Computed values

Compound	Space group	Functional	Electron effective mass [mₑ]
PdZr2S4	Cm	DFT-r2SCAN	0.84
ordered InSe0.5S0.5	R3m, rhombohedral	DFT-r2SCAN	0.15